DFT results

Task: estimate the LAK ΔSCF on r2SCAN geometries result for an O atom (of a hydroxyl; neighbours Ga at 1.86 Å (which has 4 O), Zn at 1.92 Å (4 O); H at 0.982 Å; 0.98 Å from the defect) at interstitial H (charge +1; as a hydroxyl; nearest metals Ga at 2.4 Å, Zn at 2.4 Å, In at 3.1 Å, Ga at 3.3 Å and Ga at 3.3 Å) in amorphous InGaZnO4 of low density (5.24 g/cm³) (remark: a learned potential made the glass; without the cell's charged background, about 0.2 eV higher per unit of positive charge).
Answer: core-level O 1s binding-energy shift (relative to its element's mean in the defect-free film) 1.70 eV

Q: What does HSE06 ΔSCF give for an O atom (bonded to 2 In at 2.08 to 2.14 Å and 2 Hf at 2.21 to 2.33 Å; 1.0 Å into the amorphous HfO2 from the interface) in a stack of all-amorphous HfO₂-on-In₂O₃ stack (remark: atoms' shifts narrowly missed their lab check; one small model of the interface; includes this model's interface dipole)?
A: The core-level O 1s binding-energy shift (relative to the mean line inside the amorphous In2O3) is 0.34 eV.

Task: estimate the PBEsol ΔSCF on r2SCAN+rVV10 geometries result for an O atom (in C4H10AlO4; bonded to C and O; accepting an H bond from O) of the adsorbed product of the step O-AlMe(OiPr)* + O3 → O-Al(OiPr)(OOOMe)* (earlier: AlMe2(OiPr) monomer binds at O-H and loses Me as CH4) on α-cristobalite SiO2(101) with 4.9 single silanols per nm² (coverage 0.61 per nm²) (remark: not checked against measurements; the product may have lower forms; less sure, as electrons probably drifted into a level that the hole pulls down).
Answer: core-level O 1s binding-energy shift (relative to O bonded to O in gaseous O3) -2.07 eV

Q: What does LAK ΔSCF on r2SCAN geometries give for an O atom (of a hydroxyl; neighbours Ga at 1.88 Å (which has 4 O), Zn at 2.07 Å (5 O), Zn at 2.27 Å (5 O); H at 1.001 Å; 1.0 Å from the defect) at interstitial H (charge +1; as a hydroxyl; nearest metals Ga at 2.2 Å, Zn at 2.4 Å, Zn at 2.5 Å, Zn at 2.6 Å and Ga at 2.7 Å) in amorphous ternary oxide containing gallium and zinc in a mole ratio of 1 to 1 (remark: a learned potential made the glass; without the cell's charged background, about 0.2 eV higher per unit of positive charge)?
A: The core-level O 1s binding-energy shift (relative to its element's mean in the defect-free film) is 2.03 eV.